HSE06 hybrid DFT gives monoclinic IrNiAg₃Ru₂ (space group Cm) a total magnetic moment per atom of 0.60 μB/atom.